Within HSE06 hybrid DFT, tetragonal titanium(III) oxyfluoride (TiOF) (P4<sub>1</sub>2<sub>1</sub>2) (remark: doubtful) is found to have a computed band gap of 1.83 eV. Measurements on unstrained PdSe (P42/m) find a band gap of 0.2 eV (thermal gap). Within optB86b-vdW, rhombohedral palladium(II) selenide (PdSe) (R-3m) (cell parameters taken from PtSe) is found to have a computed band gap of 0.00 eV.